DFT results

We ran DFT (PBEsol) on HgBi$_2$ (10$\bar{1}$0) in P$\bar{3}$m1, trigonal (slab thickness = 11.7 Å) and found that its γ$_{surf}$ is 0.43 J/m2.